{"formula": "ZrSnO4", "sg": "P2/c", "case": "(11-1) surface", "xc": "DFT (r2SCAN)", "molecular H2 adsorption energy (DFT, r2SCAN) [eV]": -0.18}